When a random alloy of LaV0.75Pd0.25O3 (P21/c) is calculated with r2SCAN+U, the average sphere-integrated spin moment magnitude per Pd atom is 0.62 μ_B and the average sphere-integrated spin moment magnitude per V atom is 1.25 μ_B. When the tellurium vacancy in Na$_{14}$Mg$_2$Te$_9$ (P-3, #147) (crystallographic site 1a located at 0, 0, 0) is calculated with r2SCAN+rVV10 with HSE06 band edges (remark: further charges may be stable), the PL FWHM (300 K, hole capture, initial charge +1) is 0.45 eV.